r²SCAN predicts that an In atom (bonded to 5 O; 3.57 Å from the defect) at interstitial H (charge +1; as a hydroxyl; nearest metals Zn at 2.4 Å, Zn at 2.5 Å, Zn at 2.7 Å, In at 3.1 Å and Ga at 3.4 Å) in amorphous InGaZnO4 of low density (5.53 g/cm³) (remark: not checked against measurements; a learned potential made the glass; includes a lasting rearrangement of the glass; without the cell's charged background, about 0.2 eV higher per unit of positive charge; with the core hole its sign may differ) has an initial-state In 1s core-level binding energy shift relative to the In average in the defect-free film of 0.22 eV and an initial-state indium 1s core-electron binding energy minus that of the same atom without the defect of 0.01 eV.